r2SCAN+D3(BJ)-ATM run on orthorhombic Ta2O5 (Cmmm), (010)-oriented surface, 19.5 Å thick layer finished: surface energy σ = 0.91 J m-2
r2SCAN run on rock salt SnSe (Fm-3m), (110)-oriented surface, 8.4 Å thick layer finished: surface energy σ = 0.16 J m-2